{"compound": "AuCu2I2Br2", "space_group": "Cmm2", "method": "PBEsol", "DOS near EF (about ±0.4 eV) [states/eV per atom]": 0.739}
{"compound": "rhombohedral AgCu", "space_group": "No. 166", "method": "r2SCAN+rVV10", "DOS near EF (about ±0.4 eV) [states/eV per atom]": 0.269}
{"compound": "Ca2RuNiGe2", "space_group": "P-4m2", "system": "Co substituting for Ru, 1 in 4", "method": "r2SCAN", "DOS near EF (about ±0.4 eV) [states/eV per atom]": 0.564, "spin polarization near EF [%]": 5.24, "total magnetization of the cell [μ_B]": 1.99, "largest atomic spin magnetic moment [μ_B]": 1.503}
{"compound": "triclinic Ca2AgTeO6", "space_group": "No. 1", "system": "neutral point defect Vac_O (site 2 of 6), 30 atoms/cell", "method": "PBEsol", "DOS near EF (about ±0.4 eV) [states/eV per atom]": 0.150}
{"compound": "rhombohedral Mn2TiCrTe6", "space_group": "No. 146", "system": "point defect Bi_Mn (next to 6 Te and 1 Ti), sublattice concentration 1/8", "method": "LDA", "DOS near EF (about ±0.4 eV) [states/eV per atom]": 0.760, "spin polarization near EF [%]": 2.36, "total magnetization of the cell [μ_B]": 6.43, "largest atomic spin magnetic moment [μ_B]": 3.167}
{"compound": "triclinic TiMo3Se3Te5", "space_group": "No. 1", "system": "point defect S_Se (next to 1 Mo and 2 Ti), sublattice concentration 1/6", "method": "HSEsol", "remark": "doubtful: the average over energy may be far from the value at the Fermi level itself, and can even change the other way", "DOS near EF (about ±0.4 eV) [states/eV per atom]": 0.296}
{"compound": "tetragonal Nb3WMo4", "space_group": "No. 123", "system": "point defect Ti_W, sublattice concentration 1/4", "method": "PBEsol", "DOS near EF (about ±0.4 eV) [states/eV per atom]": 0.636}
{"compound": "Co2FeAl", "space_group": "Fm-3m", "system": "Ge substituting for Al, 1 in 8", "method": "HSE06", "remark": "doubtful", "DOS near EF (about ±0.4 eV) [states/eV per atom]": 0.306, "spin polarization near EF [%]": -13.23}
{"compound": "Zr3InB", "space_group": "Pm-3m", "method": "HSE06", "DOS near EF (about ±0.4 eV) [states/eV per atom]": 0.422}
{"compound": "trigonal ordered Ta0.2Nb1.8C", "space_group": "No. 156", "method": "r2SCAN", "DOS near EF (about ±0.4 eV) [states/eV per atom]": 0.383}
{"compound": "Cu2AsO4", "space_group": "I41/amd", "system": "neutral O interstitial, 28-atom cell", "method": "HSE06", "DOS near EF (about ±0.4 eV) [states/eV per atom]": 0.144, "spin polarization near EF [%]": -98.79, "total magnetization of the cell [μ_B]": 6, "largest atomic spin magnetic moment [μ_B]": 0.695}
{"compound": "D019 Ti3Sn", "space_group": "P63/mmc", "system": "In substituting for Sn, 1 in 6", "method": "r2SCAN+D3(BJ)-ATM", "DOS near EF (about ±0.4 eV) [states/eV per atom]": 1.076}
{"compound": "monoclinic Na2MoCl4F2", "space_group": "No. 12", "method": "LDA", "DOS near EF (about ±0.4 eV) [states/eV per atom]": 0.372, "spin polarization near EF [%]": 95.31, "largest atomic spin magnetic moment [μ_B]": 1.571}
{"compound": "A15 Ti3Pt", "method": "AM05", "DOS near EF (about ±0.4 eV) [states/eV per atom]": 1.201}
{"compound": "triclinic Ti8ZnSb2", "space_group": "No. 2", "method": "optB88-vdW", "DOS near EF (about ±0.4 eV) [states/eV per atom]": 1.164}
{"compound": "orthorhombic Ta6W5Mo", "space_group": "No. 71", "system": "neutral point defect Vac_Ta (next to 2 Mo and 6 W), 24 atoms/cell", "method": "PBEsol", "DOS near EF (about ±0.4 eV) [states/eV per atom]": 0.822}